First-principles data

At the r2SCAN level, the 119Sn Mössbauer spectrum of Y4Ni2InSn4 (C2/m) shows a mean IS (vs. CaSnO3 or SnO2) of 1.75 mm/s.
According to r2SCAN, the Mössbauer signal from 119Sn nuclei in ScTaPd2Sn2 (Pmn21) has a mean IS (vs. CaSnO3 or SnO2) of 1.54 mm/s.
At the r2SCAN level, the 119Sn Mössbauer spectrum of CaMg2Sn3 (Cmmm) shows a mean IS (vs. CaSnO3 or SnO2) of 2.35 mm/s.
According to r2SCAN, the Mössbauer signal from 119Sn nuclei in Sr5Sn3F (I4/mcm) has a mean IS (vs. CaSnO3 or SnO2) of 1.91 mm/s.
According to r2SCAN, the Mössbauer signal from 119Sn nuclei in La4ZnSn8 (Pmm2) has a mean IS (vs. CaSnO3 or SnO2) of 2.17 mm/s.
At the r2SCAN level, the Mössbauer signal from 119Sn nuclei in In3Ga2Sn3 (Immm) shows a mean IS (vs. CaSnO3 or SnO2) of 2.80 mm/s.
At the r2SCAN level, the 119Sn Mössbauer spectrum of CeRu4Sn6 (I-42m) shows a mean IS (vs. CaSnO3 or SnO2) of 1.88 mm/s.
According to r2SCAN, the Mössbauer signal from 119Sn nuclei in Ba3Mg2Sn9 (Immm) has a mean IS (vs. CaSnO3 or SnO2) of 2.39 mm/s.